| Formula | Space group | Case | Theory | Result |
|---|---|---|---|---|
| ZrTi3B2 | P-1 | - | r2SCAN meta-GGA | density of states N(E) averaged over approximately EF ± 0.4 eV 0.690 states/eV per atom; total-energy difference E − E(ordered Cm) -28.70 meV/atom |
| CrV₃P₄ | Pm | (001) biaxial strain, ε = +1% | HSEsol | calculated bandgap 0.00 eV |